Computed values

Calculations on Pt3 Ru5 in P-6m2 with optB88-vdW yield a density of states within about 0.2 eV of the Fermi level of 1.123 states/eV per atom.

With GGA-PBEsol, we obtain for C15 LaNi₂ (biaxially strained by -3% in the (001) plane) a density of states within about 0.2 eV of the Fermi level of 0.587 states/eV per atom, an energy relative to the unstrained cell of 12.66 meV/atom and a mean in-plane stress, positive in tension of -4.651 GPa.

Calculations on LaLuO3 in P3m1 with GGA-PBE (remark: doubtful) yield an electron effective mass of 1.33 m_e.

Calculations on Al1 Ga2 Sb3 in Pm (uniaxial [001] strain of +2%) with GGA-PBEsol yield a volume of 29.2 Å³/atom.